Cr at the (11-23)[1-100] symmetric tilt grain boundary in hcp Ru (substituting for Ru 1.2 Å from the boundary plane, one solute atom per 0.83 nm²) was studied in r²SCAN (remark: this method missed its lab check), where its segregation energy from substitutional solution in bulk ruthenium (negative when the solute is bound) equals -0.25 eV.